First-principles data

TaBS (space group R-3m), on the lattice of TaBSe by BEEF-vdW → density of states within about 0.2 eV of the Fermi level 0.160 states/eV per atom